DFT results

Formula; Symmetry; Case; Theory; Remark; Formation energy [eV]
Zn4NbTi; F-43m; neutral Ti-on-Nb antisite (TiNb), relative to the pure elements, supercell of 24 atoms; PET-MAD-S 1.6 (machine-learned potential); -; 0.0
InGaAlAs3; P3m1; neutral Al vacancy, 24-atom cell, from the pure elements; optPBE-vdW; doubtful; 3.4